formula; symmetry; theory; electron DOS mass m_de [m0]; effective density of states in the conduction band at room temperature [cm⁻³]; splitting between the lowest and second-lowest conduction bands [eV]; m_h* [m0]; hole DOS mass m_dh [m0]; hole effective density of states (Nv) at room temperature [cm⁻³]
RbAgHfS3; P21/m; r²SCAN; 1.4; 4.4e+19; 0.27; 1.1; 2.1; 7.7e+19
MgInRhO4; P4122; r²SCAN; 0.46; 7.8e+18; 0.42; 3.3; 3.5; 1.7e+20